DFT results

[r²SCAN + spin-orbit coupling] CaBi2S2F4 in #139: spin splitting ΔEVB = 0.00 meV, spin-splitting parameter α of the valence band = 0.00 eV Å, spin-orbit-induced spin splitting in the conduction band = 0.00 meV, conduction-band spin-splitting coefficient α = 0.00 eV Å
[r²SCAN + spin-orbit coupling] C8H18N2S in #2: spin splitting ΔEVB = 0.00 meV, spin-splitting parameter α of the valence band = 0.00 eV Å, spin-orbit-induced spin splitting in the conduction band = 0.00 meV, conduction-band spin-splitting coefficient α = 0.00 eV Å
[r²SCAN + spin-orbit coupling] Sr3MgNb2O9 in #164: spin splitting ΔEVB = 0.00 meV, spin-splitting parameter α of the valence band = 0.00 eV Å, spin-orbit-induced spin splitting in the conduction band = 0.00 meV, conduction-band spin-splitting coefficient α = 0.00 eV Å
[r²SCAN + spin-orbit coupling] ZnHfF6 in #148: spin splitting ΔEVB = 0.00 meV, spin-splitting parameter α of the valence band = 0.00 eV Å, spin-orbit-induced spin splitting in the conduction band = 0.00 meV, conduction-band spin-splitting coefficient α = 0.00 eV Å
[r²SCAN + spin-orbit coupling] Y4Ti3SnO14 in #166: spin splitting ΔEVB = 0.00 meV, spin-splitting parameter α of the valence band = 0.00 eV Å, spin-orbit-induced spin splitting in the conduction band = 0.00 meV, conduction-band spin-splitting coefficient α = 0.00 eV Å
[r²SCAN + spin-orbit coupling] PdH2I4 in #2: spin splitting ΔEVB = 0.00 meV, spin-splitting parameter α of the valence band = 0.00 eV Å, spin-orbit-induced spin splitting in the conduction band = 0.00 meV, conduction-band spin-splitting coefficient α = 0.00 eV Å
[r²SCAN + spin-orbit coupling] SrHf4(PO4)6 in #148: spin splitting ΔEVB = 0.00 meV, spin-splitting parameter α of the valence band = 0.00 eV Å, spin-orbit-induced spin splitting in the conduction band = 0.00 meV, conduction-band spin-splitting coefficient α = 0.00 eV Å
[r²SCAN + spin-orbit coupling] CaWO4·2H2O in #15: spin splitting ΔEVB = 0.00 meV, spin-splitting parameter α of the valence band = 0.00 eV Å, spin-orbit-induced spin splitting in the conduction band = 0.00 meV, conduction-band spin-splitting coefficient α = 0.00 eV Å
[r²SCAN + spin-orbit coupling] Be2(AsO4)(OH)·2H2O in #14: spin splitting ΔEVB = 0.00 meV, spin-splitting parameter α of the valence band = 0.00 eV Å, spin-orbit-induced spin splitting in the conduction band = 0.00 meV, conduction-band spin-splitting coefficient α = 0.00 eV Å
[r²SCAN + spin-orbit coupling] low-pressure Mg3BN3: spin splitting ΔEVB = 0.00 meV, spin-splitting parameter α of the valence band = 0.00 eV Å, spin-orbit-induced spin splitting in the conduction band = 0.00 meV, conduction-band spin-splitting coefficient α = 0.00 eV Å
[r²SCAN + spin-orbit coupling] Pb3Al2F12 in #14: spin splitting ΔEVB = 0.00 meV, spin-splitting parameter α of the valence band = 0.00 eV Å, spin-orbit-induced spin splitting in the conduction band = 0.00 meV, conduction-band spin-splitting coefficient α = 0.00 eV Å
[r²SCAN + spin-orbit coupling] C4H8ClN5 in #2: spin splitting ΔEVB = 0.00 meV, spin-splitting parameter α of the valence band = 0.00 eV Å, spin-orbit-induced spin splitting in the conduction band = 0.00 meV, conduction-band spin-splitting coefficient α = 0.00 eV Å
[r²SCAN + spin-orbit coupling] C6H12N2O2S in #2: spin splitting ΔEVB = 0.00 meV, spin-splitting parameter α of the valence band = 0.00 eV Å, spin-orbit-induced spin splitting in the conduction band = 0.00 meV, conduction-band spin-splitting coefficient α = 0.00 eV Å
[r²SCAN + spin-orbit coupling] LiScMo2O8 in #164: spin splitting ΔEVB = 0.00 meV, spin-splitting parameter α of the valence band = 0.00 eV Å, spin-orbit-induced spin splitting in the conduction band = 0.00 meV, conduction-band spin-splitting coefficient α = 0.00 eV Å
[r²SCAN + spin-orbit coupling] K4HgAs2 in #166: spin splitting ΔEVB = 0.00 meV, spin-splitting parameter α of the valence band = 0.00 eV Å, spin-orbit-induced spin splitting in the conduction band = 0.00 meV, conduction-band spin-splitting coefficient α = 0.00 eV Å
[r²SCAN + spin-orbit coupling] C7H14N4OS in #2: spin splitting ΔEVB = 0.00 meV, spin-splitting parameter α of the valence band = 0.00 eV Å, spin-orbit-induced spin splitting in the conduction band = 0.00 meV, conduction-band spin-splitting coefficient α = 0.00 eV Å